DFT results

Calculations on the initial uptake of (cyclopentadienyl)trimethoxohafnium after the inhibitor bis(dimethylamino)dimethylsilane (100 Pa; a full layer wherever it stays) on bare W(110) versus amorphous Si3N4 with 4.3 NH2 and 4.3 NH per nm² (precursor at 10 Pa) with transition-state theory on r²SCAN+rVV10 (no better than guessing on published processes) (remark: this method missed its lab check on sticking probabilities; first steps on ideal surfaces, not a film's selectivity; one patch of a glass that a learned potential made; the slab has a lower form; this approach missed its lab check on selectivity; uptake on W(110) is rough) yield a log10 of the W(110)/Si₃N₄ uptake rate ratio at 150 °C of -14.6, a log10 of the W(110)/Si₃N₄ uptake rate ratio at 250 °C of -12.8 and a log10 of the W(110)/Si₃N₄ uptake rate ratio at 350 °C of -11.2.